According to r2SCAN+SOC, C₂₄H₄₂Br₂N₂S₂Si₂ in No. 2 has a spin-orbit-induced spin splitting in the valence band of 0.00 meV, a valence-band spin-splitting coefficient α of 0.00 eV Å, a spin-orbit-induced spin splitting in the conduction band of 0.00 meV and a spin-splitting coefficient αCB of 0.00 eV Å. According to r2SCAN+rVV10, BaH₄P₂O₄ in No. 68 (remark: elastically unstable) has a C44 of -4.1 GPa, a C55 of 20.7 GPa and a C66 of 17.1 GPa.